With r²SCAN on r²SCAN+rVV10 geometries, we obtain for Ce replacing Zn at the 180° (213̄0) DW in wurtzite-phase ZnO (an IDB* with a kink every 2½ cells, whose step moves those kinks, charge +2, one defect per 89 Å² of wall) (remark: not checked against measurements) an Eb of the pristine domain wall (same wall area) of 0.486 eV.